Simulation summary

Formula  Theory  Remark  Thermochemical threshold energy at 0 K [eV]
SH⁻ + Nb(SH)$_{4}$ fragmentation channel in DEA to gaseous Nb(SH)$_{5}$  ωB97M-V//ωB97X-D3(BJ)  not checked against measurements  -0.42